Within r2SCAN on r2SCAN+rVV10 geometries, a surface Mo atom (bonded to 10 Mo, and to Cl of the adsorbate; level with the adsorbate-free surface's top heavy atom; one of 4 alike) beside intact adsorbed HfCp2Cl2 on Mo(110) (clean surface) (coverage 0.89 per nm²) (remark: at best metastable, as a reacted form is lower) is found to have a Bader charge of Mo (ground state) of 0.01 e and a Bader charge of Mo (with the core hole, counting its charge) of -0.41 e.